Computed values

Compound, System, Functional, Remark, ¹⁷O QCC (C_Q) [MHz], EFG tensor asymmetry
amorphous InGaZnO4, "O atom (bonded to 1 Ga and 2 Zn; 3.99 Å from the defect) at an O vacancy (charge 0; the missing O was bonded to 1 In, 2 Ga and 1 Zn; nearest metals Ga at 1.5 Å, Ga at 1.7 Å, Zn at 2.2 Å, In at 2.4 Å and Ga at 3.5 Å)", r²SCAN, such values missed their lab check; a learned potential made the glass, -4.37, 0.36